First-principles data

Calculations on Nb<sub>4</sub>Cu<sub>2</sub>O<sub>11</sub> in Cc with DFT (r2SCAN) yield a volume of 12.3 Å³ per atom.

With r2SCAN+rVV10, we obtain for Cu<sub>3</sub>ThLaBaSb<sub>4</sub> in I2<sub>1</sub>2<sub>1</sub>2<sub>1</sub> a formation energy of -0.82 eV per atom.

With HSE06+D3, we obtain for WMoSe2S2 in P-3m1 a magnetic moment of 0.00 μB per atom.

Calculations on Y<sub>2</sub>Ca<sub>2</sub>NaAsS<sub>4</sub> in C2/m (carriers: holes) with HSE06 with spin-orbit coupling where it matters, averaged at 300 K, over all directions yield a mean hole mass in HSE06 of 0.61 mₑ.

With DFT (r2SCAN), we obtain for K<sub>3</sub>NaCaC<sub>3</sub>N<sub>6</sub> in R-3m a magnetic moment of 0.00 μB per atom.

With DFT (r2SCAN), we obtain for NaCaPbInSe4 in Imma a bulk modulus of 51 GPa.

With DFT (r2SCAN), we obtain for UPt<sub>2</sub>S<sub>4</sub> in I4<sub>1</sub>/a a magnetic moment of 0.29 μB per atom.

With DFT (r2SCAN), we obtain for MoMgCa<sub>2</sub>H<sub>6</sub> in Fm-3m a bulk modulus of 79 GPa.

With DFT (r2SCAN), we obtain for the (11-20) surface of Li4CuGa2 in R-3m a work function of 3.86 eV.

Calculations on Ta<sub>2</sub>Al<sub>2</sub>BeO<sub>9</sub> in R-3c with DFT (r2SCAN) yield a density of 7.02 g/cm³, an energy above competing phases of 58 meV/atom and a cohesive energy of 6.87 eV/atom.

Calculations on Ta<sub>2</sub>Hf<sub>2</sub>C<sub>2</sub>SbP in P-6m2 with DFT-PBEsol yield a bulk modulus of 198 GPa.

With DFT (r2SCAN), we obtain for a Tl<sub>3</sub>BSe<sub>3</sub>(11-20) slab in P6<sub>3</sub>/m a surface energy of 0.03 J/m².

Calculations on the (021) surface of Gd2Fe3Ni7 in Cmmm with DFT (r2SCAN) yield a surface energy of 2.01 J/m².

With HISS, we obtain for Li<sub>2</sub>C<sub>6</sub>H<sub>2</sub>O<sub>4</sub>·2H<sub>2</sub>O in C2/m a calculated band gap by HISS of 2.82 eV and a calculated excess of the least direct gap over the band gap by HISS of 0.01 eV.

Calculations on Al<sub>2</sub>Cd<sub>2</sub>Ac in I4/mmm with DFT (r2SCAN) yield a bulk modulus of 64 GPa.

With DFT-PBEsol, we obtain for Ba2PtIrO6 in P-3m1 a formation energy of -1.59 eV per atom.